compound; space group; method; longitudinal wave speed cL in a polycrystal [km/s]; vt (polycrystal) [km/s]; θD^el [K]
cubic CaMgScIn intermetallic; F-43m, No. 216; PET-OMAD-S (machine-learned potential); 4.556; 2.577; 293.6
CuAgZnGeS4; I-4; DFT (PBEsol); 4.962; 2.429; 301.8
Pt4SiGe3; Pm; DFT (PBEsol); 4.382; 2.184; 290.4
triclinic Cu3AgSi2Se6; P1, No. 1; DFT (PBEsol); 4.397; 2.182; 263.8
cubic Mg4TeSe3; P-43m, No. 215; DFT (PBEsol); 4.297; 2.029; 224.3
cubic InB3N4; P-43m, No. 215; DFT (PBEsol); 9.520; 5.346; 886.1
NbVPt3Zn; I4/mmm; DFT (PBEsol); 5.062; 2.739; 372.6
Nb3AsN; Pm-3m; MACE-MPA-0 (machine-learned potential); 6.171; 2.055; 280.1
tetragonal Nb8Cu2AlIn intermetallic; P422, No. 89; hybrid DFT (HSE06); 5.791; 3.070; 396.2
monoclinic Ca2Mg4TeS5; C2/m, No. 12; DFT (PBEsol); 6.185; 3.635; 439.1
MoAl; Fd-3m; PET-OMAD-S (machine-learned potential); 6.094; 2.713; 371.4
cubic Zr4C3P; Pm-3m, No. 221; DFT (r2SCAN); 7.960; 4.837; 652.6